First-principles data

aqueous [Si(C9H6NO)(OH)4]⁻ ion, trigonal bipyramidal, singlet, ligand bound by 1 phenolic O; ligand, in any protonation state: 8-hydroxyquinolinate; B3LYP-D4/C-PCM with 12 explicit outer waters; mean bond length from Si to the ligand's phenolic O 1.792 Å; mean bond length from Si to hydroxide 1.707 Å; number of hydrogen bonds donated to the outer waters 2; number of hydrogen bonds accepted from the outer waters 7
amorphous indium gallium oxide with an atomic In:Ga ratio of 1:1, Ga atom (bonded to 4 O; 3.70 Å from the defect) at an O vacancy holding two H (charge +2; as one H on metal and a hydroxyl; the missing O was bonded to 3 Ga; nearest metals Ga at 1.9 Å, Ga at 2.0 Å, Ga at 2.4 Å, In at 3.3 Å and Ga at 3.3 Å); HSE06 on r²SCAN geometries (remark: such values missed their lab check; a learned potential made the glass); quadrupole coupling C_Q of ⁷¹Ga 19.6 MHz
hexagonal La2O3 in P-3m1, Hf_La–Al_La pair, in its lowest form at each charge; DD-r²SCAN (remark: not checked against measurements); relaxation volume (charge -1, Fermi level at the valence band top) -7.4 Å³; relaxation volume (charge -1, Fermi level at the conduction band bottom) -7.9 Å³; slope of the formation energy with tensile biaxial strain in the (001) plane (charge -1, Fermi level at the valence band top) 218 meV/%; slope of the formation energy with tensile strain under uniaxial stress along [100] (charge -1, Fermi level at the valence band top, minimum over orientations) -33 meV/%; slope of the formation energy with tensile strain under uniaxial stress along [100] (charge -1, Fermi level at the valence band top, maximum over orientations) 79 meV/%
monoclinic HfO2 in P21/c, In on Hf's site next to Si on Hf's site, charge 0, spin 1/2, about C1 symmetry, nucleus: Si with 5 O at 1.67 to 1.84 Å, part of the defect, 1.73 Å from the atom with the most spin; HSE (remark: a lower, rearranged state exists); net spin on the atom (in its Voronoi cell) -0.004 electrons; net s spin on the atom (in its PAW sphere) -0.002 electrons; net p spin on the atom (in its PAW sphere) -0.004 electrons; net d spin on the atom (in its PAW sphere) 0.001 electrons